Simulation summary

the gas-phase dissociative electron attachment e⁻ + GaCl2(NEtMe) → GaCl(NEtMe)⁻ + Cl by PBE0-D3(BJ)//ωB97X-D3(BJ) (remark: not checked against measurements) -> thermochemical threshold at 0 K 2.02 eV
gas-phase dissociative ionization e⁻ + SbEtCl2 → SbEtCl + Cl⁺ + 2 e⁻ by PBE0-D3(BJ)//ωB97X-D3(BJ) (remark: not checked against measurements) -> thermochemical threshold at 0 K 16.44 eV
gas-phase dissociative ionization e⁻ + BHEt → BEt + H⁺ + 2 e⁻ by ωB97M-V//ωB97X-D3(BJ) (remark: not checked against measurements) -> thermochemical threshold at 0 K 16.56 eV
the gas-phase dissociative electron attachment e⁻ + RhH(OAc)2 → Rh(OAc)2 + H⁻ by PBE0-D3(BJ)//ωB97X-D3(BJ) (remark: not checked against measurements) -> thermochemical threshold at 0 K 1.88 eV
reaction MoOF₂(g) + e⁻ → MoF₂⁺(g) + O(g) + 2e⁻ by ωB97M-V//ωB97X-D3(BJ) (remark: not checked against measurements; unsure, as CCSD(T) disagrees) -> thermochemical threshold at 0 K 15.31 eV
PBr₂ + Br⁻ channel of DEA to gaseous PBr₃ by PBE0-D3(BJ)//ωB97X-D3(BJ) (remark: not checked against measurements) -> thermochemical threshold at 0 K -0.69 eV
gas-phase dissociative electron attachment e⁻ + HfF4(SMe2) → HfF3(SMe2)⁻ (as loosely held pieces) + F by B2GP-PLYP-D3(BJ)//ωB97X-D3(BJ) (remark: not checked against measurements) -> thermochemical threshold at 0 K 6.30 eV
gas-phase ion-pair formation e⁻ + pyridazine → C4H3N2⁺ (SMILES [c]1ccnnc1) + H⁻ + e⁻ by CCSD(T)//ωB97X-D3(BJ) (remark: not checked against measurements) -> thermochemical threshold at 0 K 12.46 eV
the gas-phase ion-pair formation e⁻ + Se(vinyl) → Se⁻ + C2H3⁺ + e⁻ by r2SCAN-D4//ωB97X-D3(BJ) (remark: not checked against measurements) -> thermochemical threshold at 0 K 9.91 eV
gas-phase dissociative electron attachment e⁻ + Co(acac) → Co⁻ + acac, acac: acetylacetonato by CCSD(T)//ωB97X-D3(BJ) (remark: not checked against measurements) -> thermochemical threshold at 0 K 3.03 eV
gas-phase dissociative electron attachment e⁻ + SiMe2(iPr) → SiMe2⁻ + iPr by CCSD(T)//ωB97X-D3(BJ) (remark: not checked against measurements) -> thermochemical threshold at 0 K 1.92 eV
the gas-phase dissociative electron attachment e⁻ + TiF2Cl → TiF2 + Cl⁻ by CCSD(T)//ωB97X-D3(BJ) (remark: not checked against measurements) -> thermochemical threshold at 0 K 1.36 eV